Simulation summary

| Compound | Space group | System | Functional | Remark | Result |
|---|---|---|---|---|---|
| Bi₂Ca₃Te₆ | R-3m | - | r2SCAN+rVV10 | - | density ρ 5.88 g/cm^3; energy relative to competing phases 15 meV per atom; energy of cohesion 3.59 eV atom⁻¹ |
| Ni2Ir3TaO12 | Cmmm | - | r²SCAN | - | net spin moment 0.0 μB per atom |
| Al7As3S6 | Cmc21 | - | r2SCAN+rVV10 | - | net spin moment 0.0 μB per atom |
| CFY | C2/m | spin-orbit: if heavy | r²SCAN | - | ρ(300 K) for 8 nm × 8 nm wire (r2SCAN, SOC-corrected where applicable) 17.4 micro-ohm cm |
| BaY3(O2)F9 | P-6m2 | (10-12) surface | r2SCAN+rVV10 | perhaps lowered by a distortion | specific surface energy 0.7 J/m² |
| Mg4Ti2O5N | P-3m1 | - | r²SCAN | - | modulus of elasticity in shear 139 GPa; modulus of elasticity 336 GPa |
| BeCd₄S₅ | I-4 | - | r2SCAN, quasi-harmonic to first order | - | αV/3 at 300 K (r2SCAN) 5.6 10⁻⁶/K; r2SCAN average linear TEC in the range 300–1000 K 6.6 10⁻⁶/K; average Grüneisen parameter at 300 K (r2SCAN) 0.67; constant-volume thermal pressure coefficient at 300 K from the r2SCAN functional 1.10 MPa/K |
| AlGeBO5 | Pnnm | temperature: 300 | Boltzmann equation in r2SCAN | - | average κL at 300 K (BTE, r2SCAN) 19.46 W/(m K); r2SCAN phonon thermal conductivity κph in the direction of poorest heat conduction at 300 K 15.5 W/(m K); κph anisotropy ratio (max/min, 300 K, r2SCAN-BTE) 1.49; average frequency-normalised phonon linewidth at 300 K (Boltzmann transport, r2SCAN) 1.16 %; r2SCAN BTE coherent share of κ_lat at 300 K 3.09 % |
| GaO₆RuY₂ | P2₁/c | double counting: following, bands: r2scan, kelvin: 600, wavelength: 633 | r2SCAN+DMFT at 600 K with a U on the anions, paramagnetic, at long wavelengths | - | long-wavelength index of refraction from dynamical mean-field theory 2.00 |
| Pd2Ga2O7 | C2/m | - | Boltzmann equation in the hybrid HSE06 | - | coherence (tunnelling) conductivity normalised to total κL at 300 K (HSE06 + BTE) 2.34 %; ratio of the largest to the smallest principal lattice thermal conductivity at 300 K calculated with the HSE06 hybrid functional 6.2; HSE06 lattice thermal conductivity along the least conductive direction at 300 K 4.96 W/(m K); mean phonon Γ/ω (HSE06, 300 K) 1.1 %; average lattice thermal conductivity at 300 K from the Boltzmann transport equation (HSE06) 14.59 W/(m K) |
| GaIrLiNb | F-43m | - | r2SCAN+rVV10 | - | modulus of elasticity in shear 91 GPa; modulus of elasticity 235 GPa |
| CaHg3BrF | P4/nmm | - | r²SCAN | - | density ρ 8.17 g/cm^3; energy of cohesion 2.57 eV atom⁻¹; density of states at the Fermi level 0.09 per eV per atom |
| InS₂Y | R-3m | - | HSE06 with spin-orbit coupling where it matters, over all directions | - | me* 0.88 m0 |
| CoFeGe₂ | P2₁ | (10-1) facet | r²SCAN | - | work function 4.8 eV |
| Li2Ag3ReO6 | C2/m | - | HSE06 | - | volume 12 Å3/atom |
| BaCd₂Sb₂ | Pnma | - | r²SCAN | - | net spin moment 0.0 μB per atom |